Calculated properties

Calculations on the (001) surface plane of monoclinic AgGaOS (P2_1/c) (11.6 Å thick layer) with DFT (PBEsol) yield an electron affinity (EA) of 4.6 eV.
With MGGAC, we obtain for a sheet of HfZr3S8 (P2/m) (1 layer) an electron affinity (EA) of 5.4 eV.
Calculations on the (010) surface plane of orthorhombic CdZnS2 (Pmc2_1) (6.9 Å thick layer) with r2SCAN+D3(BJ) yield an electron affinity (EA) of 3.7 eV.
With BLYP, we obtain for the (010) surface of FrLi2As (Pmmn) (14.1 Å film) an electron affinity (EA) of 1.9 eV.
With rev-vdW-DF2, we obtain for the (001) surface plane of tetragonal Li2O (P4_2/mnm) (13.8 Å thick layer) an electron affinity (EA) of 2.1 eV.
Calculations on the (11-20) surface of ThCu2P2 (P-3m1) (7.9 Å film) with HSE12s yield an electron affinity (EA) of 3.1 eV.
Calculations on a neutral Te-on-Se antisite in a sheet of Sb2SeTe2 (20-atom cell) with DFT-LDA (remark: doubtful) yield an electron affinity (EA) of 4.8 eV.
With DFT (PBEsol), we obtain for a sheet of Pb3CdSSe3 (remark: doubtful) an electron affinity (EA) of 3.6 eV.
With MS1, we obtain for the (010) surface plane of orthorhombic Cd2STe (Pmc2_1) (22.5 Å thick layer) an electron affinity (EA) of 4.3 eV.
Calculations on an isolated sheet of rhombohedral H3OBr (R3m) (2-layer) with r2SCAN+rVV10 (remark: doubtful) yield an electron affinity (EA) of 2.7 eV.
Calculations on the (010) surface plane of monoclinic Sn2Te5 (C2/m) (6.4 Å thick layer) with r2SCAN meta-GGA yield an electron affinity (EA) of 4.4 eV.
Calculations on a (010)-oriented film of SiS2 (approximately 12 Å thick, with O on the outermost S sites) with DFT (PBEsol) yield an electron affinity (EA) of 3.9 eV.
Calculations on the (11-20) surface plane of hexagonal HNiOCl (P6_3mc) (6.6 Å thick layer) with DFT (PBEsol) yield an electron affinity (EA) of 5.6 eV.
With MGGAC, we obtain for the (110) surface of Cs2KIrH6 (Fm-3m) (6.2 Å film) an electron affinity (EA) of 0.6 eV.
Calculations on the (110) surface plane of cubic Ba2PoMnO6 (Fm-3m) (5.8 Å thick layer) with HSE06 hybrid DFT (remark: not the ground state) yield an electron affinity (EA) of 2.9 eV.
With r2SCAN meta-GGA, we obtain for the (11-20) surface plane of trigonal Y3ScC2Se2 (P3m1) (7.3 Å thick layer) an electron affinity (EA) of 2.5 eV.
With HSEsol, we obtain for the (11-20) surface plane of rhombohedral InTeS2 (R-3m) (3.8 Å thick layer) (remark: doubtful) an electron affinity (EA) of 5.3 eV.
With MS0, we obtain for the (110) surface plane of cubic Cs2SeCl6 (Fm-3m) (14.5 Å thick layer) an electron affinity (EA) of 3.8 eV.
With DFT (PBEsol), we obtain for the (001) surface of TlNiO3 (Pnma) (5.2 Å film) an electron affinity (EA) of 5.8 eV.
With HSE06 hybrid DFT, we obtain for the (001) surface plane of monoclinic UCrO4 (P2_1/c) (8.0 Å thick layer) (remark: doubtful) an electron affinity (EA) of 2.6 eV.
Calculations on At-site Br (2-fold site) in a sheet of LaAt3 (1 of 24 replaced) with HSE06 hybrid DFT yield an electron affinity (EA) of 3.4 eV.
With HISS, we obtain for the (100) surface plane of orthorhombic perovskite NaFeF3 (11.3 Å thick layer) (remark: doubtful: this k-mesh is coarse for a metal) an electron affinity (EA) of 1.8 eV.
Calculations on the (001) surface plane of orthorhombic KCuS (Pnma) (12.4 Å thick layer) with r2SCAN+D3(BJ)-ATM yield an electron affinity (EA) of 2.4 eV.
With HSE06 hybrid DFT, we obtain for the (11-20) surface plane of hexagonal RbZnP (P-6m2) (10.1 Å thick layer) an electron affinity (EA) of 1.9 eV.